Formula  System  Theory  Remark  Initial-state C 1s binding-energy shift caused by the defect (one atom 1.1 Å from the defect's centre) [eV]  Initial-state O 1s binding-energy shift caused by the defect (one atom 2.2 Å from the defect's centre) [eV]  Initial-state Si 2p binding-energy shift caused by the defect (mean over 2 atoms 2.3 Å from the defect's centre) [eV]  Initial-state O 1s binding-energy shift caused by the defect (one atom 2.3 Å from the defect's centre) [eV]  Initial-state Si 2p binding-energy shift caused by the defect (one atom 2.5 Å from the defect's centre, the lower in value of 2 sorts there) [eV]  Initial-state Si 2p binding-energy shift caused by the defect (one atom 2.5 Å from the defect's centre, the higher in value of 2 sorts there) [eV]
nitrided SiO2 film on the polar 4H-SiC surfaces  interstitial H (charge -1; 0.2 Å into the amorphous SiO2 from the interface at the C face (000-1) of 4H-SiC; nearest its centre are H at 0.0 Å, C at 1.1 Å and O at 2.2 Å) in a stack  PBEsol on HSE06 geometries  atoms' shifts narrowly missed their lab check; one small model of the interface; atoms move off their sites  -2.53  -1.68  -0.57  -0.31  -0.62  -0.06